Simulation summary

At the optB88-vdW//rev-vdW-DF2 level, SiCl2 adsorbed on Si-terminated tetragonal MoSi2(112) precovered with 7.3 N per nm² (1.24 nm² cell) (remark: the same calculation in rev-vdW-DF2 missed its lab check on clean surfaces; the surface itself rearranges; the layer has a lower arrangement that the search missed; may include a further rebuilding of the surface) shows an adsorption energy E_ads (negative = bound) of -1.91 eV and a ΔΔE_ads vs. clean surface (positive = weaker binding) of 0.20 eV. According to HSE06 (partly with r2SCAN force constants) + T-matrix and Boltzmann transport, a Fe substitutional on C (FeC) in zinc-blende SiC (1×10²⁰ defects per cm³, +1 charge state, spin 1/2, Fe relaxed to an interstitial-like position next to its vacated site, excluding scattering by free carriers) (remark: the same calculation in r2SCAN missed its lab check on dopants that give free carriers; leaves out scattering by the defect's spin or reorientation; from a small supercell, whose images affect the defect strongly) has a ⟨τph-def⁻¹⟩ at 2 THz (mass difference only) of 0.18 ns⁻¹, a ⟨τph-def⁻¹⟩ at 3 THz (mass difference only) of 1.1 ns⁻¹, a ⟨τph-def⁻¹⟩ at 4 THz (mass difference only) of 4.6 ns⁻¹, a ⟨τph-def⁻¹⟩ at 6 THz (mass difference only) of 60 ns⁻¹, a ⟨τph-def⁻¹⟩ at 8 THz (mass difference only) of 120 ns⁻¹ and a ⟨τph-def⁻¹⟩ at 12 THz (mass difference only) of 45 ns⁻¹. At the ωB97X-D3(BJ) level, gaseous TiCl2(OH)⁺ (singlet, cation of: dichloro(hydroxo)titanium) shows a Ti(center)–Cl(ligand) distance of 2.110 Å, a r(Ti-O) of 1.698 Å, a bond angle ∠(Cl–Ti–Cl) of 113 deg and a ∠Cl–Ti–O of 113 deg. At the optB88-vdW//PBE0-D3(BJ) level, the gas-phase reaction Al(C2H5)2(dmap) → Al(CH3N(CH3)CHCH(CH3)O)(C2H5) + C2H6 (dmap: 1-dimethylamino-2-propoxide) (remark: the same calculation in ωB97M-V missed its lab check on main-group barriers) shows an enthalpy of activation at 298 K for a single step of 231.0 kJ/mol. At the r2SCAN+rVV10 level, a free-standing (111) film of 5 cation layers cut from monoclinic (P21/c) ZrO2 (with 1 NH3 taken up on each face per 49 Å² cell) (remark: not checked against measurements) shows a mean cation q_Bader (cation layer 1 from the surface, two-face average) of 2.64 e, a mean cation q_Bader (cation layer 2 from the surface, two-face average) of 2.67 e and a mean cation q_Bader (cation layer 3 from the surface, two-face average) of 2.67 e. According to HSE06, a native O interstitial (O_i) in monoclinic ZnGaInO4 [P2/m] (cation-ordered supercell, global-minimum configuration found per charge state) (remark: not checked against measurements) has an algebraically smallest eigenvalue of Pij, the elastic dipole tensor, in the 0 charge state (positive if the crystal expands) of 6.9 eV, a median of the three elastic dipole tensor eigenvalues for the defect with charge 0 (positive when the crystal tends to expand) of 7.7 eV and an elastic dipole tensor, max. principal value (q = 0, > 0 for expansion) of 17.4 eV. At the LDA level, polar orthorhombic (Pca21) ZrO2 with Ge on 6.25% of the cation sites, with the dopants filling adjacent cation planes in turn, normal to the polar phase's c axis (stress-free, Zr30Ge2O64 cell, single domain, axis 1 the long one and 3 along the polarization as counted from fluorite) (remark: not checked against measurements) shows an elastic constant C11 of 352 GPa, an elastic constant C22 of 374 GPa, an elastic constant C33 of 384 GPa, an elastic constant C23 of 134 GPa, an elastic constant C13 of 120 GPa and an elastic constant C12 of 141 GPa. According to CCSD(T)//PBE0-D3(BJ), the gas-phase reaction Te(tBu)2 → Te(tBu) + tBu (remark: spin-orbit coupling is treated only roughly) has a bond dissociation enthalpy, ΔH_298 of 201.4 kJ/mol.